According to r2SCAN+rVV10, Sc6WO12 [R-3] has a net moment of 0.00 μB per atom.
At the r2SCAN+rVV10 level, Fe3Al2Si3 (iron aluminum silicide) [P-1, triclinic] shows a net moment of 0.00 μB per atom.
According to DFT-HSE06, NaB3 (sodium boride) [P4/mbm, tetragonal] has a net moment of 0.00 μB per atom.
According to BEEF-vdW, the Ni-Ir compound NiIr2 [Immm, orthorhombic] has a net moment of 0.00 μB per atom.
According to r2SCAN+rVV10, Na3Mg2SbS6 [C2/m, monoclinic] has a net moment of 0.00 μB per atom.
At the DFT-r2SCAN level, Ca4Ir6O19 (calcium iridium oxide) [I23, cubic] shows a net moment of 0.00 μB per atom.
At the DFT-r2SCAN level, La2N (lanthanum nitride) [R-3m, rhombohedral] shows a net moment of 0.26 μB per atom.
At the DFT-r2SCAN level, LiCu5B12O24 [I-4, tetragonal] (remark: the magnetic order is undecided) shows a net moment of 0.10 μB per atom.
At the DFT-r2SCAN level, Ba2NbO4 [I4/mmm] shows a net moment of 0.00 μB per atom.
At the r2SCAN+rVV10 level, ThSc3Sb4 (thorium scandium antimonide) [Cmmm, orthorhombic] shows a net moment of 0.00 μB per atom.
At the HSEsol level, Ba2SnTe3 (barium tin telluride) [C2/c, monoclinic] shows a net moment of 0.00 μB per atom.
According to DFT-r2SCAN, K3SiO3(NH2) [P-1, triclinic] has a net moment of 0.00 μB per atom.